First-principles data

Calculations on Sn3GeSi8 [Cm] (uniaxially strained by -0.75% along [001]) with r²SCAN yield a lattice parameter a of 11.20 Å, a cell parameter along the b axis of 4.023 Å, a unit cell dimension c of 13.41 Å, a ρ_calc of 3.590 g/cm^3, an average nearest-neighbor distance of 2.418 Å and a min. Sn–1NN distance of 2.507 Å.